Calculated properties

- tetragonal Al2NbTi (space group P4/mmm, tetragonal): DFT (PBEsol) elastic constant C13 111.7 GPa, elastic constant C33 186.9 GPa, elastic constant C44 122.7 GPa, direction-averaged ω_p 5.116 eV, Drude ħω_p (ab-plane component) 4.869 eV, Drude ħω_p (c-axis component) 5.579 eV
- tetragonal AuNi5 (space group P4/mmm, tetragonal): DFT (PBEsol) elastic constant C13 185.5 GPa, elastic constant C33 243.4 GPa, elastic constant C44 114.8 GPa, highest spin magnetic moment among all atomic sites 0.656 μB, ν_H 0.336, speed of sound (longitudinal, polycrystalline) 5.214 km/s